First-principles data

Q: What does MACE-MPA-0 (machine-learned potential) give for trigonal Ga2Al2N3P in #156?
A: The compression modulus is 134 GPa.

Q: What does PBE give for the O_N defect in tetragonal Hf2CN in #123 (1 in 8)?
A: The lattice constant a is 3.255 Å, the c is 4.593 Å, the mean dopant-site bond length (CN = 6) is 2.372 Å and the relative change in volume per atom is 0.132 %.

Task: estimate the r2SCAN result for a sheet of Si3H.
Answer: EA 3.7 eV

Task: estimate the LDA result for the V_Si^0 defect (next to 3 Ge, 3 Mo, 2 Si and 2 W) in orthorhombic W2MoGeSi5 in #42 (27-atom cell, from the pure elements).
Answer: ΔE_f 2.5 eV

Q: What does PBE+D3(BJ) give for orthorhombic Au2SO4 in #70?
A: The formation energy is -0.6 eV atom⁻¹.

Q: What does PBEsol give for a (0 0 1) slab of monoclinic CoNiGeSi in #4 (4.5 Å film)?
A: The mean nearest-neighbour (NN) spacing is 2.330 Å, the film thickness measured between the outermost atomic centers is 3.094 Å and the closest atom–atom distance is 2.276 Å.

Q: What does PBEsol give for a (11-20) slab of trigonal AlInCO in #156 (3.5 Å film)?
A: The mean nearest-neighbour (NN) spacing is 1.887 Å, the film thickness measured between the outermost atomic centers is 2.550 Å and the closest atom–atom distance is 1.777 Å.

Q: What does HSE06 give for a (1 1 0) slab of chalcopyrite CuInSe2 (10.2 Å film)?
A: The EA is 4.2 eV.
Experiment gives CuInSe2 (I-42d) an electron affinity of 4.6 eV.